DFT-r2SCAN predicts that the Ga4Te (0001) surface in P-3m1 has a surface formation energy of 0.04 J m⁻². DFT-r2SCAN predicts that the ordered W0.25Mo1.75N3 (11-3) surface in C2 has a surface formation energy of 2.40 J m⁻². DFT-r2SCAN gives the Pt5GaP (001) surface in P4/mmm a surface formation energy of 1.41 J m⁻². r²SCAN+rVV10 predicts that the Ba3TiTe5 (211) surface in Imm2 has a surface formation energy of 0.55 J m⁻².